First-principles data

Compound; Symmetry; Case; Method; Remark; ¹⁴N isotropic hyperfine coupling constant [MHz]; ¹⁴N anisotropic hyperfine constant b (A∥ = a + 2b) [MHz]; Quadrupolar coupling constant CQ for nitrogen-14 [MHz]; Asymmetry of the EFG tensor; net spin within the atom's Voronoi cell [electrons]; Site-projected net spin of s character (PAW sphere) [electrons]
wurtzite AlN; P63mc; Be on Al's site next to Ge on Al's site, charge -1, spin 1/2, about Cs symmetry, nucleus: N with 3 Al at 1.86 to 1.89 Å and 1 Ge at 2.00 Å, 2.0 Å from the atom with the most spin, mean of 2 alike; HSE; this charge is never the stable one; 79.4; 6.06; 1.40; 0.16; 0.143; 0.025